Computed values

MACE-MPA-0 (machine-learned potential) predicts that the (110) surface of VIrAl2 (Fm-3m) (6.4 Å film) has an E<sub>surf</sub> of 1.65 J m-2.
PBEsol gives a (11-20)-oriented surface of YGa<sub>3</sub>Al<sub>2</sub> (P-3m1) (9.0 Å film) an E<sub>surf</sub> of 1.11 J m-2.
HSE12 gives the (110) surface of TaNbCo (Fmmm) (6.4 Å film) (remark: doubtful: it includes the strain energy of another functional's geometry) an E<sub>surf</sub> of 3.02 J m-2.
HISS gives the (001) surface of ScTi3 (Pmmn) (20.9 Å film) (remark: doubtful: it includes the strain energy of another functional's geometry) an E<sub>surf</sub> of 1.82 J m-2.
LDA predicts that the (100) surface of Hf4Fe (I4/m) (7.7 Å film) (remark: doubtful: it includes the strain energy of another functional's geometry) has an E<sub>surf</sub> of 2.33 J m-2.
HSE06 predicts that the (10-10) surface of La3AuGa3Ge2 (P-62m) (6.3 Å film) (remark: doubtful: it includes the strain energy of another functional's geometry) has an E<sub>surf</sub> of 0.83 J m-2.
r²SCAN gives a (11-20)-oriented surface of Ta<sub>7</sub>Mo (R-3m) (9.2 Å film) an E<sub>surf</sub> of 2.60 J m-2.
PBEsol predicts that a (100)-oriented surface of Fe<sub>5</sub>Ni<sub>7</sub> (C2/m) (10.5 Å film) has an E<sub>surf</sub> of 2.75 J m-2.
r²SCAN gives a (10-11)-oriented surface of Ag<sub>4</sub>In (R-3m) (10.3 Å film) an E<sub>surf</sub> of 0.65 J m-2.
PBEsol predicts that the (11-20) surface of BeHfSi (P63/mmc) (7.4 Å film) has an E<sub>surf</sub> of 2.53 J m-2.
r²SCAN predicts that a (10-11)-oriented surface of Mn<sub>2</sub>Te<sub>3</sub> (P6<sub>3</sub>/mcm) (8.1 Å film) (remark: doubtful: it includes the strain energy of another functional's geometry) has an E<sub>surf</sub> of 0.27 J m-2.
r2SCAN+SOC gives a (11-20)-oriented surface of MgZrO<sub>3</sub> (R-3) (5.3 Å film) (remark: doubtful: it includes the strain energy of another functional's geometry) an E<sub>surf</sub> of 1.22 J m-2.
LDA gives a (100)-oriented surface of In<sub>6</sub>GaSn<sub>2</sub> (C2/m) (12.4 Å film) (remark: doubtful: it includes the strain energy of another functional's geometry) an E<sub>surf</sub> of 0.59 J m-2.
PBEsol gives the (101) surface of Ba4AsP (P4/mmm) (8.8 Å film) an E<sub>surf</sub> of 0.37 J m-2.
WC predicts that a (110)-oriented surface of SrCa<sub>3</sub>Ge<sub>2</sub> (Pmc2<sub>1</sub>) (4.3 Å film) (remark: doubtful: it includes the strain energy of another functional's geometry) has an E<sub>surf</sub> of 0.88 J m-2.
PBEsol+SOC predicts that a (10-11)-oriented surface of Ti<sub>7</sub>Co<sub>6</sub> (R-3m) (4.2 Å film) (remark: doubtful: it includes the strain energy of another functional's geometry) has an E<sub>surf</sub> of 2.77 J m-2.
HSEsol predicts that the (11-20) surface of YPt2Al (R-3m) (6.5 Å film) (remark: doubtful: it includes the strain energy of another functional's geometry) has an E<sub>surf</sub> of 1.62 J m-2.
r²SCAN gives the (10-10) surface of In2GaN3 (P-3m1) (5.5 Å film) an E<sub>surf</sub> of 2.07 J m-2.
PET-MAD-S 1.6 (machine-learned potential) gives a (11-20)-oriented surface of CsClF<sub>6</sub> (R-3m) (14.3 Å film) an E<sub>surf</sub> of 0.14 J m-2.
MACE-MPA-0 (machine-learned potential) gives the (10-10) surface of W2Co3Ni3 (R32) (9.7 Å film) an E<sub>surf</sub> of 2.71 J m-2.
r²SCAN predicts that a (110)-oriented surface of NiPS (Pca2<sub>1</sub>) (7.7 Å film) has an E<sub>surf</sub> of 0.87 J m-2.
HISS gives the (11-20) surface of TaNbInC (P-6m2) (7.9 Å film) (remark: doubtful: it includes the strain energy of another functional's geometry) an E<sub>surf</sub> of 2.51 J m-2.
HISS predicts that a (110)-oriented surface of CrRh<sub>8</sub> (I4/mmm) (11.3 Å film) (remark: doubtful: it includes the strain energy of another functional's geometry) has an E<sub>surf</sub> of 2.63 J m-2.
HISS predicts that the (100) surface of CoPdNi (C2/m) (5.3 Å film) (remark: doubtful: it includes the strain energy of another functional's geometry) has an E<sub>surf</sub> of 1.26 J m-2.
MACE-MPA-0 (machine-learned potential) predicts that a (001)-oriented surface of LaVO<sub>4</sub> (I4<sub>1</sub>/a) (8.9 Å film) has an E<sub>surf</sub> of 0.69 J m-2.
r2SCAN+D3(BJ)-ATM gives the (11-20) surface of In3AlAs2Sb2 (P3m1) (8.8 Å film) (remark: doubtful: it includes the strain energy of another functional's geometry) an E<sub>surf</sub> of 0.45 J m-2.
r2SCAN+rVV10 predicts that a (110)-oriented surface of Ta<sub>3</sub>V (Fm-3m) (9.1 Å film) (remark: doubtful: it includes the strain energy of another functional's geometry) has an E<sub>surf</sub> of 2.74 J m-2.
r²SCAN gives a (11-20)-oriented surface of CoNiCuAl<sub>2</sub> (P3m1) (7.8 Å film) an E<sub>surf</sub> of 1.76 J m-2.
PET-OMat-S (machine-learned potential) predicts that a (101)-oriented surface of CrRh<sub>2</sub> (I4/mmm) (12.9 Å film) has an E<sub>surf</sub> of 2.45 J m-2.
HSE06 gives the (001) surface of Pd7Cu4In (P-1) (19.8 Å film) (remark: doubtful: it includes the strain energy of another functional's geometry) an E<sub>surf</sub> of 1.31 J m-2.
r²SCAN gives a (110)-oriented surface of HfTa<sub>3</sub>WC<sub>5</sub> (I4mm) (8.9 Å film) an E<sub>surf</sub> of 1.50 J m-2.
PBEsol gives the (100) surface of MgTaGe (P4/nmm) (11.9 Å film) an E<sub>surf</sub> of 1.79 J m-2.